DFT results

LAK on r²SCAN geometries predicts that an O atom (bonded to 2 In and 1 Ga at 1.82 to 2.14 Å) in low-density amorphous InGaZnO4 (5.24 g/cm³) (no defects, quench #3) (remark: such values missed their lab check; a learned potential made the glass) has a ¹⁷O quadrupole coupling constant (C_Q) of 4.39 MHz.